PET-MAD-S 1.6 (machine-learned potential) predicts that the (010) surface of Hf2TiMoSi2 in P21/m (10.5 Å film) has a surface energy of 2.57 J/m².
r2SCAN+SOC gives the (100) surface of Pt2AgZn2 in P4/mbm (11.0 Å film) (remark: doubtful: it includes the strain energy of another functional's geometry) a surface energy of 1.63 J/m².
PET-OMat-S (machine-learned potential) gives the (11-20) surface of C40 TiSi2 in P6222 (8.6 Å film) a surface energy of 1.72 J/m².
AM05 predicts that RhLiSe2(10-10) in P-3m1 (6.5 Å thick film) (remark: doubtful: it includes the strain energy of another functional's geometry) has a surface energy of 0.81 J/m².
DFT-r2SCAN predicts that Ga5NiPdSr(010) in Imm2 (10.7 Å thick film) has a surface energy of 1.13 J/m².
DFT-HSE06 gives the (100) surface of Cs2SrPb2Se4 in C2/m (8.3 Å film) a surface energy of 0.11 J/m².
vdW-DF3-opt1 gives NbTi3C2N2(11-20) in R3m (7.6 Å thick film) (remark: doubtful: it includes the strain energy of another functional's geometry) a surface energy of 3.35 J/m².
DFT-HSE06 predicts that AlZn2AgSc4(10-10) in R-3m (5.5 Å thick film) (remark: doubtful: it includes the strain energy of another functional's geometry) has a surface energy of 1.47 J/m².
DFT-PBEsol gives SnAuPd4(110) in C2/m (3.6 Å thick film) a surface energy of 1.69 J/m².
vdW-DF2 gives HgAg2SiSe3Te(010) in Cm (16.7 Å thick film) (remark: doubtful: it includes the strain energy of another functional's geometry) a surface energy of 0.25 J/m².
DFT-r2SCAN predicts that Cu2Ti(010) in Cmcm (11.3 Å thick film) (remark: doubtful: it includes the strain energy of another functional's geometry) has a surface energy of 1.78 J/m².
PET-OMat-S (machine-learned potential) gives Sn2AgSb(11-20) in R-3m (4.2 Å thick film) a surface energy of 0.32 J/m².
DFT-PBEsol gives Cr2Y2C3(010) in C2/m (5.0 Å thick film) a surface energy of 2.38 J/m².
BEEF-vdW gives φ-In2Ag(100) in I4/mcm (13.6 Å thick film) (remark: doubtful: it includes the strain energy of another functional's geometry) a surface energy of 0.55 J/m².
optPBE-vdW predicts that Mo8W(101) in I4/mmm (8.9 Å thick film) (remark: doubtful: it includes the strain energy of another functional's geometry) has a surface energy of 3.29 J/m².
rev-vdW-DF2 predicts that NbTa11(010) in Cmmm (20.9 Å thick film) (remark: doubtful: it includes the strain energy of another functional's geometry) has a surface energy of 2.69 J/m².